First-principles data

Compound; Symmetry; Case; Functional; DOS within ~0.2 eV of EF [states/eV per atom]; DOS spin polarization near EF [%]
hcp Ni(0001) surface; P6_3/mmc; film 10.0 angstroms in thickness; DFT (PBEsol); 1.968; -83.58